Simulation summary

Q: What does MACE-MPA-0 (machine-learned potential) give for trigonal intermetallic RuIr6Ag3 [P3m1]?
A: The elastic stiffness c44 is 39.68 GPa, the Hill-averaged Poisson ratio is 0.341, the polycrystalline longitudinal elastic wave velocity v_l is 4.369 km s⁻¹, the S-wave velocity of the polycrystalline material is 2.146 km s⁻¹ and the θ_D from elastic constants is 289.5 K.

Task: estimate the SevenNet-0 (machine-learned potential) result for trigonal intermetallic Hf2Ni4ZnAl [P-3m1].
Answer: elastic stiffness c44 35.02 GPa, Hill-averaged Poisson ratio 0.392, polycrystalline longitudinal elastic wave velocity v_l 4.595 km s⁻¹, S-wave velocity of the polycrystalline material 1.933 km s⁻¹ and θ_D from elastic constants 267.2 K

Q: What does r2SCAN give for rhombohedral BeHg6Te7 (beryllium mercury telluride) [R3]?
A: The elastic stiffness c44 is 13.37 GPa, the Hill-averaged Poisson ratio is 0.334, the polycrystalline longitudinal elastic wave velocity v_l is 2.880 km s⁻¹, the S-wave velocity of the polycrystalline material is 1.437 km s⁻¹ and the θ_D from elastic constants is 149.2 K.

Q: What does r2SCAN give for hexagonal TlBr2I [P63/mmc]?
A: The elastic stiffness c44 is -0.99 GPa.

Task: estimate the PET-MAD-S 1.6 (machine-learned potential) result for rhombohedral B3Al5As3P5 [R3m].
Answer: elastic stiffness c44 52.89 GPa, Hill-averaged Poisson ratio 0.236, Vickers hardness (empirical model) 8.977 GPa, polycrystalline longitudinal elastic wave velocity v_l 7.374 km s⁻¹, S-wave velocity of the polycrystalline material 4.337 km s⁻¹ and θ_D from elastic constants 546.5 K

Q: What does MACE-MPA-0 (machine-learned potential) give for MoMnIr2 [P4/mmm]?
A: The elastic stiffness c44 is 190.3 GPa, the Hill-averaged Poisson ratio is 0.229, the polycrystalline longitudinal elastic wave velocity v_l is 5.526 km s⁻¹, the S-wave velocity of the polycrystalline material is 3.277 km s⁻¹ and the θ_D from elastic constants is 447.0 K.

Q: What does MACE-MPA-0 (machine-learned potential) give for rhombohedral ZnSiO3 [R-3c]?
A: The elastic stiffness c44 is 110.3 GPa, the Hill-averaged Poisson ratio is 0.262, the polycrystalline longitudinal elastic wave velocity v_l is 8.642 km s⁻¹, the S-wave velocity of the polycrystalline material is 4.911 km s⁻¹ and the θ_D from elastic constants is 790.3 K.

Task: estimate the r2SCAN result for cubic TiMnRhGe (titanium manganese rhodium germanide) [F-43m].
Answer: elastic stiffness c44 117.3 GPa, Hill-averaged Poisson ratio 0.277, polycrystalline longitudinal elastic wave velocity v_l 6.551 km s⁻¹, S-wave velocity of the polycrystalline material 3.640 km s⁻¹ and θ_D from elastic constants 511.9 K

Task: estimate the PET-OMat-S (machine-learned potential) result for tetragonal intermetallic Ta7VAu4 [I4mm].
Answer: elastic stiffness c44 60.38 GPa, Hill-averaged Poisson ratio 0.365, polycrystalline longitudinal elastic wave velocity v_l 3.957 km s⁻¹, S-wave velocity of the polycrystalline material 1.825 km s⁻¹ and θ_D from elastic constants 235.4 K

Task: estimate the MACE-MPA-0 (machine-learned potential) result for tetragonal intermetallic Ta4CoFe3 [I4/mmm].
Answer: elastic stiffness c44 71.19 GPa, Hill-averaged Poisson ratio 0.381, polycrystalline longitudinal elastic wave velocity v_l 4.531 km s⁻¹, S-wave velocity of the polycrystalline material 1.990 km s⁻¹ and θ_D from elastic constants 275.7 K

Task: estimate the MACE-MPA-0 (machine-learned potential) result for hexagonal intermetallic Ti6FeGa2 [P-62m].
Answer: elastic stiffness c44 63.66 GPa, Hill-averaged Poisson ratio 0.309, polycrystalline longitudinal elastic wave velocity v_l 5.580 km s⁻¹, S-wave velocity of the polycrystalline material 2.936 km s⁻¹ and θ_D from elastic constants 389.1 K

Q: What does MACE-MPA-0+D3(BJ) (machine-learned potential) give for tetragonal AgGa4AlSe8 (silver gallium aluminum selenide) [P-42m]?
A: The elastic stiffness c44 is 22.16 GPa, the Hill-averaged Poisson ratio is 0.301, the polycrystalline longitudinal elastic wave velocity v_l is 3.585 km s⁻¹, the S-wave velocity of the polycrystalline material is 1.912 km s⁻¹ and the θ_D from elastic constants is 219.8 K.

Q: What does PET-OMat-S (machine-learned potential) give for hexagonal intermetallic MnPt3 [P63/mmc]?
A: The elastic stiffness c44 is 53.62 GPa, the Hill-averaged Poisson ratio is 0.343, the polycrystalline longitudinal elastic wave velocity v_l is 4.066 km s⁻¹, the S-wave velocity of the polycrystalline material is 1.986 km s⁻¹ and the θ_D from elastic constants is 268.1 K.

Q: What does MACE-MPA-0 (machine-learned potential) give for rhombohedral Cs3K2AgSb2 (cesium potassium silver antimonide) [R-3m]?
A: The elastic stiffness c44 is 4.61 GPa, the Hill-averaged Poisson ratio is 0.300, the polycrystalline longitudinal elastic wave velocity v_l is 2.523 km s⁻¹, the S-wave velocity of the polycrystalline material is 1.348 km s⁻¹ and the θ_D from elastic constants is 128.7 K.

Task: estimate the PET-OMAD-S (machine-learned potential) result for rhombohedral intermetallic La3PtPd8 [R-3m].
Answer: elastic stiffness c44 37.18 GPa, Hill-averaged Poisson ratio 0.365, polycrystalline longitudinal elastic wave velocity v_l 4.061 km s⁻¹, S-wave velocity of the polycrystalline material 1.873 km s⁻¹ and θ_D from elastic constants 236.2 K

Q: What does r2SCAN give for tetragonal intermetallic CrIr [P4/mmm] (using the VIr cell parameters)?
A: The elastic stiffness c44 is 161.1 GPa and the highest spin moment of any atom is 2.645 μ_B.

Task: estimate the PBEsol result for tetragonal intermetallic Nb3ZnIn2 [P4/mmm] (using the Zr3ZnIn2 cell parameters).
Answer: elastic stiffness c44 60.35 GPa, Hill-averaged Poisson ratio 0.278, polycrystalline longitudinal elastic wave velocity v_l 4.142 km s⁻¹, S-wave velocity of the polycrystalline material 2.299 km s⁻¹ and θ_D from elastic constants 280.4 K

Q: What does MACE-MPA-0+D3(BJ) (machine-learned potential) give for SrCu2GeO4 [P3221]?
A: The elastic stiffness c44 is 39.31 GPa, the Hill-averaged Poisson ratio is 0.301, the polycrystalline longitudinal elastic wave velocity v_l is 4.604 km s⁻¹, the S-wave velocity of the polycrystalline material is 2.458 km s⁻¹ and the θ_D from elastic constants is 349.1 K.

Task: estimate the SevenNet-l3i5+D3(BJ) (machine-learned potential) result for tetragonal ordered In0.8Ga0.2N [I-4].
Answer: elastic stiffness c44 81.17 GPa, Hill-averaged Poisson ratio 0.331, Vickers hardness (empirical model) 8.037 GPa, polycrystalline longitudinal elastic wave velocity v_l 5.616 km s⁻¹, S-wave velocity of the polycrystalline material 2.820 km s⁻¹ and θ_D from elastic constants 383.0 K

Q: What does PET-OMat-S (machine-learned potential) give for tetragonal PtNi3Ge2 (platinum nickel germanide) [P4mm]?
A: The elastic stiffness c44 is 8.61 GPa and the Hill-averaged Poisson ratio is 0.432.

Task: estimate the PET-OMat-S (machine-learned potential) result for tetragonal Sc2PdSb3 (scandium palladium antimonide) [P-4m2].
Answer: elastic stiffness c44 11.65 GPa and Hill-averaged Poisson ratio 0.381

Task: estimate the PBEsol result for cubic intermetallic WNi4Al [F-43m].
Answer: elastic stiffness c44 116.9 GPa, Hill-averaged Poisson ratio 0.322, polycrystalline longitudinal elastic wave velocity v_l 5.921 km s⁻¹, S-wave velocity of the polycrystalline material 3.035 km s⁻¹ and θ_D from elastic constants 445.2 K

Q: What does SevenNet-l3i5 (machine-learned potential) give for tetragonal Sr2Rh4CuSb3 (strontium rhodium copper antimonide) [P-4m2]?
A: The elastic stiffness c44 is 28.18 GPa, the Hill-averaged Poisson ratio is 0.394, the polycrystalline longitudinal elastic wave velocity v_l is 3.893 km s⁻¹, the S-wave velocity of the polycrystalline material is 1.628 km s⁻¹ and the θ_D from elastic constants is 197.5 K.

Q: What does MACE-MPA-0 (machine-learned potential) give for trigonal intermetallic Y2Pt3PdAl2 [P3m1]?
A: The elastic stiffness c44 is 50.25 GPa, the Hill-averaged Poisson ratio is 0.307, the polycrystalline longitudinal elastic wave velocity v_l is 4.221 km s⁻¹, the S-wave velocity of the polycrystalline material is 2.226 km s⁻¹ and the θ_D from elastic constants is 276.8 K.

Task: estimate the SevenNet-l3i5+D3(BJ) (machine-learned potential) result for rhombohedral UO2Cl2 [R-3m].
Answer: elastic stiffness c44 12.23 GPa and Hill-averaged Poisson ratio 0.305

Task: estimate the r2SCAN result for Mg3HgN2O [P4/mmm].
Answer: elastic stiffness c44 47.61 GPa, Hill-averaged Poisson ratio 0.274, polycrystalline longitudinal elastic wave velocity v_l 5.830 km s⁻¹, S-wave velocity of the polycrystalline material 3.253 km s⁻¹ and θ_D from elastic constants 473.1 K

Task: estimate the PBEsol result for rhombohedral MnAl2GeO6 [R3] (using the MnAl2SnO6 cell parameters).
Answer: elastic stiffness c44 68.11 GPa, highest spin moment of any atom 4.191 μ_B, Hill-averaged Poisson ratio 0.274, polycrystalline longitudinal elastic wave velocity v_l 7.684 km s⁻¹, S-wave velocity of the polycrystalline material 4.288 km s⁻¹ and θ_D from elastic constants 660.7 K

Q: What does MACE-MPA-0+D3(BJ) (machine-learned potential) give for high-temperature CuCN (using the AgCN cell parameters)?
A: The elastic stiffness c44 is 14.74 GPa and the Hill-averaged Poisson ratio is 0.156.

Task: estimate the MACE-MPA-0 (machine-learned potential) result for rhombohedral intermetallic CoNi2Sn4 [R-3m].
Answer: elastic stiffness c44 57.07 GPa, Hill-averaged Poisson ratio 0.318, polycrystalline longitudinal elastic wave velocity v_l 4.312 km s⁻¹, S-wave velocity of the polycrystalline material 2.229 km s⁻¹ and θ_D from elastic constants 279.7 K

Task: estimate the Stillinger-Weber (force field) result for rhombohedral ordered Cd0.75Zn0.25S0.25Te0.75 [R3m].
Answer: elastic stiffness c44 20.60 GPa, Hill-averaged Poisson ratio 0.296, polycrystalline longitudinal elastic wave velocity v_l 3.752 km s⁻¹, S-wave velocity of the polycrystalline material 2.019 km s⁻¹ and θ_D from elastic constants 215.8 K

Q: What does SevenNet-0 (machine-learned potential) give for Rb3SeO4F [I4/mcm]?
A: The elastic stiffness c44 is 16.33 GPa, the Hill-averaged Poisson ratio is 0.272, the polycrystalline longitudinal elastic wave velocity v_l is 3.272 km s⁻¹, the S-wave velocity of the polycrystalline material is 1.833 km s⁻¹ and the θ_D from elastic constants is 222.2 K.

Q: What does r2SCAN give for cubic RbKZnS (rubidium potassium zinc sulfide) [F-43m]?
A: The elastic stiffness c44 is 11.18 GPa, the Hill-averaged Poisson ratio is 0.292, the polycrystalline longitudinal elastic wave velocity v_l is 3.250 km s⁻¹, the S-wave velocity of the polycrystalline material is 1.761 km s⁻¹ and the θ_D from elastic constants is 187.8 K.